Simulation summary

According to HSE06, a sheet of HfTe5 (remark: doubtful: the k-points may have missed a band edge, or a crossing of bands) has a calculated largest energy gap near the Fermi level of 0.269 eV and a calculated energy gap between occupied and unoccupied states of 0.269 eV.
According to PBE, the neutral oxygen self-interstitial in BST 50/50 (BaSrTi2O6) (space group Amm2, #38) (30-atom cell, from the pure elements) has a formation enthalpy of 1.63 eV.